Simulation summary

C$_{20}$H$_{10}$O$_{18}$Sm$_2$ [#2] by r2SCAN+rVV10 -> bulk over shear modulus 2.63, longitudinal sound speed 5.33 km/s, transverse sound speed 2.68 km/s, mean sound speed 3.00 km/s, Debye temperature 412 K, minimum lattice thermal conductivity 1.3 W/(m K)